Simulation summary

reaction Ir(cod)(Cp)* → Ir(cyclo[CCHCHCHCH])(cod)* + H* on Ir(111), cod: 1,5-cyclooctadiene | r2SCAN+rVV10//rev-vdW-DF2 (remark: the same calculation in rev-vdW-DF2 missed its lab check; the barrier may be too low, as DFT didn't follow the whole path) | intrinsic activation energy of the surface step, from the adsorbed reactant 0.00 eV | saddle-point energy with respect to the gaseous reactant -1.56 eV
BNB* → BN* + B* on Mo(321) | rev-vdW-DF2 (remark: this method missed its lab check; a lower path, on which other bonds change too, may exist) | intrinsic activation energy of the surface step, from the adsorbed reactant 0.51 eV
CH₂CHCCH* → CH₂CHCC* + H* on Ru(10-15) | r2SCAN+rVV10//rev-vdW-DF2 (remark: the same calculation in rev-vdW-DF2 missed its lab check) | intrinsic activation energy of the surface step, from the adsorbed reactant 0.18 eV | saddle-point energy with respect to the gaseous reactant -4.42 eV
the reaction Co(CH3CH(CH2)CH3)(tmeda)Cl* → Co(tmeda)Cl* + CH3CH(CH2)CH3* on Al/Co-terminated CoAl(110), tmeda: tetramethylethylenediamine | rev-vdW-DF2 (remark: this method missed its lab check; a bond is so stretched that an adsorbate may be little more than its pieces; the barrier may be far too high, as the path may not begin at the reactant's lowest pose) | intrinsic activation energy of the surface step, from the adsorbed reactant 0.70 eV
reaction Sc(Me-amd)Cp2* → Sc(CH3NC(CH3)NCH2)Cp2* + H* on Al/Sc-terminated Al3Sc(111), Me-amd: N,N'-dimethylacetamidinate | optB88-vdW//rev-vdW-DF2 (remark: the same calculation in rev-vdW-DF2 missed its lab check) | intrinsic activation energy of the surface step, from the adsorbed reactant 1.22 eV | saddle-point energy with respect to the gaseous reactant -0.10 eV
bond cleavage in Al(C₂H₅)₃* yielding Al(C₂H₅)₂* and C₂H₅* on the Al-terminated θ-CuAl₂(001) facet with a pre-existing Cu adlayer of 21.9 atoms per nm², A = 1.46 nm² | rev-vdW-DF2 (remark: this method missed its lab check on clean surfaces' barriers; the surface itself rearranges; the layer rearranges into a lower form than its reference; an adsorbed state may be short-lived; the layer has a lower arrangement that the search missed; counts from the reactant's rearranged layer; the layer is metastable) | intrinsic activation energy of the surface step, from the adsorbed reactant 0.35 eV
breakdown of Ti(NH₃)Br₄ already adsorbed on N/Ti-terminated TiN(100) into TiBr₄* and NH₃* | rev-vdW-DF2 (remark: this method missed its lab check; only an estimate, as no saddle converged) | intrinsic activation energy of the surface step, from the adsorbed reactant 0.80 eV
bond cleavage in TaCl₅* yielding TaCl₄* + Cl* on ε-TaN(10-11) terminated by N atoms | optB88-vdW//rev-vdW-DF2 (remark: the same calculation in rev-vdW-DF2 missed its lab check; it probably has a faster way to split) | intrinsic activation energy of the surface step, from the adsorbed reactant 0.01 eV | saddle-point energy with respect to the gaseous reactant -4.23 eV
SiCl₃* → SiCl₂* + Cl* on Rh(111) | r2SCAN+rVV10//rev-vdW-DF2 (remark: the same calculation in rev-vdW-DF2 missed its lab check; the slab's lower magnetic state isn't used) | intrinsic activation energy of the surface step, from the adsorbed reactant 0.08 eV
reaction Al(CH3CH(CH2)CH3)(N(CH3)2)* → Al(CH3CH(CH2)CH3)* + N(CH3)2* on Al-terminated Al3Ta(110) | optB88-vdW//rev-vdW-DF2 (remark: the same calculation in rev-vdW-DF2 missed its lab check) | intrinsic activation energy of the surface step, from the adsorbed reactant 1.00 eV
reaction Hacac* → acac* + H* on Co/Si-terminated CoSi(100), Hacac: acetylacetone (enol), acac: acetylacetonate | rev-vdW-DF2 (remark: this method missed its lab check) | intrinsic activation energy of the surface step, from the adsorbed reactant 0.64 eV | saddle-point energy with respect to the gaseous reactant -0.99 eV
CH₃CH(C)NC(CH₃)NCH(CH)CH₃* fragmentation step giving CH₃CH(CH)NC(CH₃)N* + CH₃CHC* on an Co(0001) slab | optB88-vdW//rev-vdW-DF2 (remark: the same calculation in rev-vdW-DF2 missed its lab check) | intrinsic activation energy of the surface step, from the adsorbed reactant 0.62 eV
SiCl₂I* dissociation to SiClI* + Cl* over Si-terminated TiSi(210) (lattice constants b < c < a) | rev-vdW-DF2 (remark: this method missed its lab check) | intrinsic activation energy of the surface step, from the adsorbed reactant 0.15 eV
cyclo[CH(SiH₃)CHCHCHCH]* → cyclo[CH(SiH₂)CHCHCHCH]* + H* on Si-terminated C54-TiSi₂(111) | optB88-vdW//rev-vdW-DF2 (remark: the same calculation in rev-vdW-DF2 missed its lab check) | intrinsic activation energy of the surface step, from the adsorbed reactant 0.14 eV | saddle-point energy with respect to the gaseous reactant -0.51 eV
surface decomposition of COOH* to CO₂* + H* on the Si termination of CoSi₂(111) | r2SCAN+rVV10//rev-vdW-DF2 (remark: the same calculation in rev-vdW-DF2 missed its lab check) | intrinsic activation energy of the surface step, from the adsorbed reactant 1.13 eV
CH₂CNHC* → CH₂CNC* + H* on Ni(111) | rev-vdW-DF2 (remark: this method missed its lab check) | intrinsic activation energy of the surface step, from the adsorbed reactant 1.18 eV
reaction HBr* → Br* + H* on Mo/N-terminated β-Mo2N(001) | r2SCAN+rVV10//rev-vdW-DF2 (remark: the same calculation in rev-vdW-DF2 missed its lab check; the saddle is mainly another motion than the bond's breaking) | intrinsic activation energy of the surface step, from the adsorbed reactant 0.02 eV | saddle-point energy with respect to the gaseous reactant -0.60 eV
SiHCl₃* ⟶ SiCl₃* + H* at the Si-terminated (011) facet of IrSi (lattice constants b < a < c) | r2SCAN+rVV10//rev-vdW-DF2 (remark: the same calculation in rev-vdW-DF2 missed its lab check) | intrinsic activation energy of the surface step, from the adsorbed reactant 0.02 eV | saddle-point energy with respect to the gaseous reactant -0.52 eV
reaction Mo(CH3C(CH2)(CH3)N)((CH3)3CN)(N(CH3)2)2* → Mo((CH3)3CN)(N(CH3)2)2* + CH3C(CH2)(CH3)N* on Si-terminated tetragonal MoSi2(112) | optB88-vdW//rev-vdW-DF2 (remark: the same calculation in rev-vdW-DF2 missed its lab check; the barrier may be far too high, as the path may not begin at the reactant's lowest pose) | intrinsic activation energy of the surface step, from the adsorbed reactant 1.49 eV
bond-breaking step that turns adsorbed Al(CH₃)₂ClF into adsorbed Al(CH₃)₂Cl plus fluorine adatom on Al/Rh-terminated RhAl(110) | RPBE//rev-vdW-DF2 (remark: only an estimate, as no saddle converged) | intrinsic activation energy of the surface step, from the adsorbed reactant 1.05 eV
bond-breaking step that turns adsorbed CH₃N into adsorbed CH₃ plus nitrogen adatom on Al/Ni-terminated NiAl(110) | rev-vdW-DF2 (remark: this method missed its lab check) | intrinsic activation energy of the surface step, from the adsorbed reactant 1.94 eV
surface decomposition of CH₃CC* to CH₂CC* + H* on the Al termination of Al₃Ti(110) | rev-vdW-DF2 (remark: this method missed its lab check) | intrinsic activation energy of the surface step, from the adsorbed reactant 1.29 eV
reaction SiClI₂* → SiClI* + I* on Ru/Si-terminated CsCl-type RuSi(110) | rev-vdW-DF2 (remark: this method missed its lab check) | intrinsic activation energy of the surface step, from the adsorbed reactant 0.47 eV
Cu(111): BHOC(CF₃)(CHC(CF₃)(O))* -> BOC(CF₃)(CHC(CF₃)(O))* + H* | rev-vdW-DF2 (remark: this method missed its lab check) | intrinsic activation energy of the surface step, from the adsorbed reactant 0.54 eV